Within r²SCAN+U, the (100) surface of MgAl2O4 spinel in Fd-3m is found to have an adsorption energy of H2O on a metal or metalloid ion of -0.74 eV, an adsorption energy of NH3 on a metal or metalloid ion of -0.87 eV and an adsorption energy of H2O on a metal or metalloid ion less that of NH3 of 0.13 eV.
Within r²SCAN+U, the (001) BaV<sub>4</sub>O<sub>10</sub> surface in P-1 is found to have an adsorption energy of H2O on a metal or metalloid ion of -0.52 eV, an adsorption energy of NH3 on a metal or metalloid ion of -0.63 eV and an adsorption energy of H2O on a metal or metalloid ion less that of NH3 of 0.11 eV.